Computed values

[GGA-PBEsol] monoclinic SbAs4 in C2/m, no. 12: density of states within about 0.4 eV of the Fermi level = 0.160 states/eV per atom
[LDA] NiCuAl2 in P4/mmm, Au substituting for Cu, 25% Au (remark: doubtful: the average over energy may be far from the value at the Fermi level itself, and can even change the other way): density of states within about 0.4 eV of the Fermi level = 0.251 states/eV per atom
[GGA-PBE] monoclinic Ga6N2As3Sb in Cm, no. 8: density of states within about 0.4 eV of the Fermi level = 0.127 states/eV per atom
[GGA-PBE] 4H-Ag in P63/mmc, no. 194, Pt_Ag (site 1 of 2), 25% Pt doping: density of states within about 0.4 eV of the Fermi level = 0.349 states/eV per atom
[r²SCAN] monoclinic ordered SnZr0.5Ti0.5S4 in P2/m, no. 10: density of states within about 0.4 eV of the Fermi level = 0.099 states/eV per atom
[r²SCAN] orthorhombic AuYGe in Cmc21, no. 36, Lu_Y, substituted fraction x = 1/8 (remark: doubtful): density of states within about 0.4 eV of the Fermi level = 0.151 states/eV per atom
[LDA] rhombohedral BiPbAg2Li4 in R3m, no. 160, In_Li (next to 4 Ag and 4 Li), substituted fraction x = 1/16: density of states within about 0.4 eV of the Fermi level = 0.192 states/eV per atom
[GGA-PBEsol] CoNi2Si6 in Immm: density of states within about 0.4 eV of the Fermi level = 0.169 states/eV per atom